Simulation summary

* GaSb, substitutional tantalum impurity at the gallium site, neutral, 2 unpaired electrons: DFT (PBEsol) (remark: the host's gap nearly or wholly closes in this functional; sensitive to a small gap between the defect's levels) stretching force constant between Ta and Sb (the 4 nearest Sb) 8.2 eV/Å²